Computed values

Cu3Ge [P63/mmc], Li substituting for Cu, 1 in 18 / DFT-HSE06 / substitution energy: -0.51 eV
V6IrAl [#200], Ag dopant on an Ir site, on 1 of 4 sublattice sites / r2SCAN+SOC / density of states within about 0.4 eV of the Fermi level: 0.987 states/eV per atom
Sr3Al2Sn2 [Immm] / DFT-HSE06 (remark: doubtful: it includes the strain energy of another functional's geometry) / energy of formation: -0.57 eV/atom
La3MnGaS7 [#173] / DFT-r2SCAN (remark: not the ground state) / largest spin moment on one atom: 4.405 μB
AgIn3P2Se2 [#115], Tl dopant on an In site (next to 4 P), on 1 of 12 sublattice sites / MACE-MPA-0+D3(BJ) (machine-learned potential) / substitution energy: 0.87 eV
LaScAgGa, (110) thin film, ca. 13 Å thick / DFT-HSE06 / density of states within about 0.2 eV of the Fermi level: 0.564 states/eV per atom
Pt4Ag [C2/m], (110) surface, 7.8 Å film / DFT-r2SCAN / surface energy: 1.87 J/m2
Mn2CrGeS6 [#146] / DFT-PBEsol / density of states within about 0.4 eV of the Fermi level: 0.550 states/eV per atom / spin polarisation near the Fermi level: -63.62 % / largest spin moment on one atom: 2.403 μB
alpha-niobium hemicarbide [#62] / PET-OMat-S (machine-learned potential) / volume: 14.3 Å³/atom
RhTaO4 [#13], neutral O vacancy (next to 1 Rh and 2 Ta), 48-atom simulation cell, with respect to the elemental phases / WC (remark: doubtful: it includes the strain energy of another functional's geometry) / defect formation energy: 4.87 eV
V2HfMoO8 [Cmm2], (010) surface, 10.0 Å film / DFT-PBEsol / surface energy: 0.77 J/m2
AuCoF6 [#2], two-dimensional crystal, 2-layer / r2SCAN+rVV10 / electron affinity: 7.33 eV